DFT results

Compound, Space group, System, Functional, Remark, Result
WSi, P4/nmm, "Bi substitutional on Si, 1/16 substitution", r²SCAN, -, electronic density of states near the Fermi level (within about 0.4 eV) 0.281 states/eV per atom
ZrCu2S3, -, "neutral S monovacancy (next to 2 Cu and 2 Zr) in a sheet, periodic cell with 36 atoms", r²SCAN, doubtful, electron affinity 4.61 eV
Ir7In, Fm-3m, "neutral B interstitial, 32-atom cell", r²SCAN, -, largest host-atom relaxation distance 0.281 Å
Zn3Cd5Te8, P1, -, optB88-vdW, -, computed energy band gap 0.99 eV
In2AuNi5, I4/mmm, -, PBEsol, -, electronic density of states near the Fermi level (within about 0.4 eV) 1.095 states/eV per atom; near-EF spin polarization -7.04 %; largest local magnetic moment (spin contribution) 0.098 Bohr magnetons
barium tungstate (001) surface, P21/m, t_film = 14.6 Å, SOGGA, doubtful: the result may owe much to the strain of another method's geometry, electron affinity 3.12 eV
IrRbPoO6, P312, "neutral interstitial Li atom, periodic cell with 27 atoms", HSE06, -, computed largest eigenvalue gap in the neighborhood of the Fermi level 0.587 eV; computed occupied-unoccupied gap 0.587 eV; total spin moment per cell 5 Bohr magnetons; largest local magnetic moment (spin contribution) 1.101 Bohr magnetons
ZrPtGe, P63mc, -, PBEsol, -, lowest q = 0 optical phonon frequency ν_opt (minus sign if imaginary) 83.46 cm-1
Si7Ge4Sn3, Cm, "neutral Sn monovacancy (next to 3 Si and 1 Sn), relative to the pure elements, supercell of 42 atoms", HSE06, doubtful: it includes the strain energy of another functional's geometry, formation energy 3.22 eV
ScAuAg, -, "(100) film, about 9 Å thick, with Zn for the outermost Ag", r²SCAN, -, electronic density of states near the Fermi level (within about 0.2 eV) 0.397 states/eV per atom
CrTa2Se6, C2/m, -, rVV10, without LO-TO splitting, highest optical phonon frequency at Γ 277 cm-1
PbSr4Se5 (100) surface, I4/m, t_film = 14.7 Å, HSE06, -, computed energy band gap 2.49 eV